| Crystal | System | Method | Remark | Result |
|---|---|---|---|---|
| NH2/NH-terminated β-Si3N4(0001) (6.0 and 6.0 nm⁻², respectively) | reaction N-AlMe(NH2)* + NH3 → N-Al(NH2)2* + CH4 (co-reactant's ligand exchange; following N-H* + AlMe3 → N-AlMe2* + CH4 and then N-AlMe2* + NH3 → N-AlMe(NH2)* + CH4; the grafted Al is bonded to one N and two NH2 of the surface), simulation box cross-sectional area: 1.50 nm2 | HSE06-D3(BJ)//r²SCAN+rVV10 with a ωB97M-V cluster correction | r2SCAN+rVV10 missed its lab check on barriers | ΔE‡ relative to the adsorbed reactants 1.81 eV; transition state energy E_TS referenced to the non-interacting reactants 1.38 eV; backward barrier from an intermediate 2.43 eV |
| hydrogen-passivated silicon (110) surface outside the reaction site | reaction GeH4(g) → GeH3* + H* (dissociative adsorption) at two top atoms that face each other across a trough (bare Si and bare Si), slab model with a 1.25 nm² lateral cell | rev-vdW-DF2//r²SCAN+rVV10 | r2SCAN+rVV10 missed its lab check on barriers; a barrierless path may exist; the saddle may be that of another motion | activation energy with respect to the adsorbed reactant 0.01 eV; relative energy of the transition state (zero = separated reactants) -0.27 eV; reverse activation barrier E_a(rev) 2.20 eV; overall energy barrier (largest rise from any state to a later one) 0.01 eV |
| Ge(111), with one H on each top Ge atom | etch step (*Ge)SiI3 + H(g) → *Ge• + SiHI3(g) (H• breaking the last Si-Ge back bond, from the Si side), 1.25 nm² cell | RPBE//r²SCAN+rVV10 | r2SCAN+rVV10 missed its lab check on barriers; a lower path may exist; a state is metallic, and so sensitive to the k-mesh; any barrier to the etchant's arrival is left out; for an etchant aimed at that atom, though a free one may go elsewhere; semilocal DFT tends to lower or remove radicals' barriers | forward barrier from the starting geometry of the path 0.07 eV |
| clean (10-10)-oriented InN surface | reaction CBr4(g) → CBr3* + Br* (dissociative adsorption; CBr3 goes to the In atom and Br to the N atom) at two bonded surface atoms (bare In and bare N), slab model with a 1.61 nm² lateral cell | HSE06-D3(BJ)//r²SCAN+rVV10 | r2SCAN+rVV10 missed its lab check on barriers | activation energy with respect to the adsorbed reactant 0.63 eV; relative energy of the transition state (zero = separated reactants) -0.71 eV; reverse activation barrier E_a(rev) 1.53 eV |
| OH-terminated α-cristobalite SiO2(101) with 4.9 OH nm⁻² as single silanols | reaction O-Ti(C5H5)(NMe2)2* + NH3 → O-Ti(C5H5)(NH2)(NMe2)* + HNMe2 (co-reactant's ligand exchange; following O-H* + TiCp(NMe2)3 → O-Ti(C5H5)(NMe2)2* + HNMe2; the grafted Ti is bonded to one O of the surface), simulation box cross-sectional area: 1.63 nm2 | HSE06-D3(BJ)//r²SCAN+rVV10 | r2SCAN+rVV10 missed its lab check on barriers; a higher saddle may lie on the way | ΔE‡ relative to the adsorbed reactants 1.09 eV; transition state energy E_TS referenced to the non-interacting reactants 0.34 eV; backward barrier from an intermediate 0.38 eV; overall barrier for reaction and desorption, taken as the largest uphill energy difference from any earlier to any later state 1.09 eV |
| hydroxylated hexagonal La2O3(0001) surface with 10.0 OH/nm² | reaction O-H* + Ti(NMe2)4 → O-Ti(NMe2)3* + HNMe2 (first ligand exchange), slab model with a 1.20 nm² lateral cell | RPBE//r²SCAN+rVV10 | r2SCAN+rVV10 missed its lab check on barriers | activation energy with respect to the adsorbed reactant 0.55 eV; relative energy of the transition state (zero = separated reactants) 1.62 eV; reverse barrier from the adsorbed products 0.64 eV; energetic span of the reaction path, desorption included (largest rise from any state to a later one) 1.62 eV |
| bare InAs(110) | etch step CHF3(g) → CHF2 (on 1 As) + F (on 1 In) (CHF3 breaking its C-F bond), 1.57 nm² cell | r²SCAN+rVV10 | not checked against measurements | reaction barrier measured from the adsorbed initial state 1.26 eV; transition state energy E_TS referenced to the free reactants 0.94 eV; backward barrier 1.41 eV; overall energy barrier (largest rise from any state to a later one) 1.26 eV |
| hydroxylated monoclinic HfO2 (001) with a bridging OH density of 7.6 nm⁻² | reaction O-H* + O-SiH3* → (O)2SiH2* + H2 (later ligand exchange; following O-H* + SiH3(NiPr2) → O-SiH3* + HNiPr2; the grafted Si is bonded to one O of the surface), simulation box cross-sectional area: 1.06 nm2 | HSE06-D3(BJ)//r²SCAN+rVV10 | r2SCAN+rVV10 missed its lab check on barriers; may be largely strain | barrier height ΔE‡ 0.85 eV; reverse barrier from the adsorbed products 0.83 eV |
| bare (1-102)-oriented α-Al2O3 surface | etch step Cl2(g) → Cl (on 1 Al) + Cl (on 1 O) (Cl2 breaking its Cl-Cl bond), simulation box with 1.22 nm² in-plane area | rev-vdW-DF2//r²SCAN+rVV10 | not checked against measurements; a lower path may exist | reaction barrier measured from the adsorbed initial state 0.44 eV; transition state energy E_TS referenced to the free reactants -0.33 eV; backward barrier 0.14 eV |
| Si0.5Ge0.5(100)-(2×1), with one H on each dimer atom | etch step H(g) → H (on the site's neighbour Ge), with the surface's Ge-Ge parted (the first reaction of H• near the Ge-Ge back bond of (*Ge)(*Si)GeH2; once the site has reacted with 1 H2), near the site: one Ge that starts bonded to Si at 2.39, Ge at 2.43, Ge at 2.44 and Ge at 2.45 Å, 1.22 nm² cell | r²SCAN+rVV10 | this method missed its lab check on barriers; another bond may react more easily; no saddle was found; one random arrangement of the alloy; semilocal DFT tends to lower or remove radicals' barriers | forward barrier from the starting geometry of the path 0.00 eV |
| otherwise clean InP(110) surface | reaction SH* → S* + H* (decomposition of an adsorbed fragment; the group's H moves to a surface P atom that is three or more bonds from its site, and its S atom bonds to a surface In atom that is two bonds from its site) at two bonded surface atoms (In-SH and P-H), slab model with a 1.47 nm² lateral cell | ωB97M-V//r²SCAN+rVV10 | r2SCAN+rVV10 missed its lab check on barriers | forward barrier from the beginning of the reaction path 0.93 eV; back-reaction barrier (largest minimum-to-saddle climb) 0.25 eV |
| hydroxylated wurtzite ZnO(0001) surface with a bridging OH density of 5.6 nm⁻² | reaction OH* + MeOH → OMe* + H2O (surface group's replacement), slab model with a 1.08 nm² lateral cell | r²SCAN+rVV10 | not checked against measurements; a barrierless path may exist; the polar slab has an unscreened field; the product isn't quite the equation's; the saddle may be that of another motion | activation energy with respect to the adsorbed reactant 0.04 eV; relative energy of the transition state (zero = separated reactants) -0.99 eV; reverse barrier from the adsorbed products 0.25 eV; energetic span of the reaction path, desorption included (largest rise from any state to a later one) 1.39 eV |
| Si42C10O64 model of amorphous silicon oxycarbide containing 9 at.% carbon and no hydrogen | reaction Si-O + H2S → Si-SH + H-O of one molecule with one Si-O bond, for the bond with the lowest-energy transition state found | rev-vdW-DF2 on r²SCAN+rVV10 geometries | barely checked against measurements; the glass is a bond-switching model; probably about 0.2 eV too low, to judge by coupled cluster on molecules | E_a (from the molecule's lowest state next to the bond) 0.92 eV |
| chlorinated rutile TiO2(110), with 2.6 terminal Cl and 2.6 bridging Cl per nm² | etch step *TiCl2 + HF(g) → *TiCl2-F + H (on 1 O), where F is shared with Ti (HF splitting its H-F bond), at a site where one Ti atom starts bonded to O at 1.83, O at 1.84, O at 1.96, O at 2.01, Cl at 2.47, Cl at 2.50 Å, 1.15 nm² cell | r²SCAN+rVV10 | not checked against measurements; a higher saddle may lie on the way; includes the strain of a crowded layer; sensitive to the slab's thickness; the saddle covers only a later part of the step | reaction barrier with respect to the adsorbed reactant 1.29 eV; apparent activation barrier relative to the separated reactants 0.30 eV |
| amorphous Y2O3 | reaction Y-O + NH3 → Y-NH2 + H-O of one molecule with one Y-O bond, at one 2.21 Å bond picked as typical, with the attacked Y bonded to 6 O, and the leaving O to 4 Y at angles of 94°, 106° and 132° to the bond | r²SCAN on r²SCAN+rVV10 geometries | barely checked against measurements; a learned potential made the glass; other bonds change too; probably about 0.2 eV too low, to judge by coupled cluster on molecules; the search is unsure in glasses with a metal; the highest of 2 saddles; includes the molecule's move from another atom, where it may react more easily; the attacked bond doesn't fully break | E_a (from the molecule's lowest state next to the bond) 1.07 eV |
| clean Pt(111) | reaction AlCl3 → AlCl2* + Cl* (dissociative adsorption), slab model with a 1.07 nm² lateral cell | rev-vdW-DF2//r²SCAN+rVV10 | r2SCAN+rVV10 missed its lab check on barriers; its electronic state is in doubt | activation energy with respect to the adsorbed reactant 0.34 eV; relative energy of the transition state (zero = separated reactants) -1.41 eV; reverse activation barrier E_a(rev) 0.12 eV |
| Cl-covered Ge(001)-2×1 | reaction Ge2H6(g) + Cl* → GeH3* + GeH3Cl(g) (exchange with a surface group; the two bonds swap partners) at a surface Sn atom next to Ge, 2.56 nm² cell | rev-vdW-DF2//r²SCAN+rVV10 | not checked against measurements; other bonds change too | activation energy with respect to the adsorbed reactant 1.47 eV; relative energy of the transition state (zero = separated reactants) 1.21 eV; reverse barrier from the adsorbed products 1.61 eV; energetic span of the reaction path, desorption included (largest rise from any state to a later one) 1.47 eV |
| CaMgSi2O6 in non-crystalline form | reaction Ca-O + NH3 → Ca-NH2 + H-O of one molecule with one Ca-O bond, one selected 2.31 Å bond with a low TS and a low product, the attacked Ca bonded to 6 O, the leaving O bonded to 1 Si and 2 Ca at 108° and 132° to the bond | rev-vdW-DF2 on r²SCAN+rVV10 geometries | barely checked against measurements; a learned potential made the glass; other bonds change too; probably about 0.2 eV too low, to judge by coupled cluster on molecules; the search is unsure in glasses with a metal; includes the molecule's move from another atom, where it may react more easily; the attacked bond doesn't fully break | E_a (from the molecule's lowest state next to the bond) 1.10 eV |
| ZnF2(110) | ligand transfer F* + Si(CH3)3(NMe2) → NMe2* + SiF(CH3)3, which hands NMe2 to a top Zn atom (originally bonded to 5 F), 1.65 nm² cell | rev-vdW-DF2//r²SCAN+rVV10 | r2SCAN+rVV10 missed its lab check on barriers; a lower path may exist | reaction barrier with respect to the adsorbed reactant 1.42 eV; apparent activation barrier relative to the separated reactants 0.04 eV; reverse barrier from the adsorbed products 0.36 eV; effective barrier including desorption, defined as the largest rise from any state to a later state 1.43 eV |
| otherwise H-covered 2×1 surface of 3C-SiC(001) | reaction SiCl3CH3(g) → SiCl2CH3* + Cl* (dissociative adsorption) at the two atoms of one dimer (bare Si and bare Si), slab model with a 1.52 nm² lateral cell | RPBE//r²SCAN+rVV10 | r2SCAN+rVV10 missed its lab check on barriers | activation energy with respect to the adsorbed reactant 0.28 eV; relative energy of the transition state (zero = separated reactants) 0.60 eV; reverse activation barrier E_a(rev) 1.96 eV; overall energy barrier (largest rise from any state to a later one) 0.60 eV |
| RuAl(110) with 4.0 F per nm² on the terrace | etch step *RuF2 + *F → RuF3(g) (the Ru is an adatom, and takes F from the terrace), periodic surface cell, 1.00 nm² in area | rev-vdW-DF2//r²SCAN+rVV10 | not checked against measurements; a higher saddle may lie on the way; its electronic state is in doubt; r2SCAN+rVV10's magnetism here may be an artefact | ΔE‡ 1.02 eV; reverse barrier from the adsorbed products 0.15 eV |